First-principles data

At the PBEsol level, the band of the bend of CH bonded to two C and Ru (mixed with the C-C stretch of CH bonded to two C and Ru; the 5th highest in wavenumber of 7 such; 7 modes per cell) at the reacting site after the step RuCp2 → C10H9Ru* + H* (RuCp2 dissociates at a C-H bond of a ring) on Ir(111) surface with a (2×2) overlayer of O in fcc hollows at 0.25 ML coverage (1.0 nm² cell) (remark: such values missed their lab check in r2SCAN+rVV10; the product may have lower forms) shows an intensity-weighted average harmonic wavenumber of 1010 1/cm.
At the rev-vdW-DF2 level, the band of the O-H stretch of hydrogen-bonded OH bonded to Ga and In (the higher in wavenumber of 2 such; one mode per cell) at the reacting site after the step O-H* + O-WF5* → (O)2WF4* + HF (earlier: WF6 binds at O-H and loses F as HF) on amorphous InGaZnO₄ surface carrying 6.9 × 10¹⁴ OH/cm² (1.2 nm² cell) (remark: such values missed their lab check in r2SCAN+rVV10; one small patch, and a learned potential made the glass; the product may have lower forms) shows a harmonic normal-mode frequency of 3455 1/cm.
According to r2SCAN, a defect pair of Se-site O and W-site Nb in 2H-tungsten diselenide (2H polytype, at the measured lattice, charge -1, Cs symmetry, local vibrational mode: the 2nd highest of 5) has a mode frequency (harmonic) of 494 1/cm and a harmonic wavenumber after ¹⁶O → ¹⁸O isotopic substitution of the defect's oxygen of 467 1/cm.
According to r2SCAN, a defect pair of P-site O and P-site O in indium phosphide (charge 0, C2v symmetry, local vibrational mode: the 2nd highest of 5, shared by the defect's O and O) has a mode frequency (harmonic) of 393 1/cm, a harmonic vibrational frequency (64-site supercell, single k-point) of 393 1/cm and a harmonic mode frequency ω (¹⁸O/¹⁸O defect instead of ¹⁶O/¹⁶O) of 372 1/cm.
According to PBEsol, the band of the C-H stretch of CH bonded to two C and Ru (5 modes per cell) at the reacting site after the step RuCp2 → Ru(C5H5)* + C5H5* on bare aluminum (111) substrate (1.1 nm² cell) (remark: such values missed their lab check in r2SCAN+rVV10; the product may have lower forms) has an intensity-weighted average harmonic wavenumber of 3154 1/cm.
At the rev-vdW-DF2 level, the band of the twist of CH2 bonded to C and three Ru (one mode per cell) at the reacting site after the step ZnEt2 → ZnEt* + Et* on bare ruthenium (0001) substrate (1.0 nm² cell) (remark: such values missed their lab check in r2SCAN+rVV10; the product may have lower forms) shows a harmonic normal-mode frequency of 1325 1/cm.
At the PBEsol at r2SCAN's lattice level, a defect pair of Hf-site Si and O-site N in polar orthorhombic hafnium oxide (No. 29) (charge -1, at a 4-fold site of O, C1 symmetry, local vibrational mode: the 2nd highest of 3, mainly a stretch of O-Si) (remark: its lab check passed, but had no case like this; the structure may be metastable in r2SCAN) shows a mode frequency (harmonic) of 814 1/cm.
At the rev-vdW-DF2 level, the band of the antisymmetric N-C stretch of CH3 bonded to N (mixed with the rock of CH3 bonded to N; the lower in wavenumber of 2 such; one mode per cell) at the reacting site after the step N-H* + Hf(NMe2)4 → N-Hf(NMe2)3* + HNMe2 on amorphous Si3N4 with 4.3 NH2 and 4.3 NH per nm² (1.2 nm² cell) (remark: such values missed their lab check in r2SCAN+rVV10; one small patch, and a learned potential made the glass; the product may have lower forms) shows a harmonic normal-mode frequency of 1011 1/cm.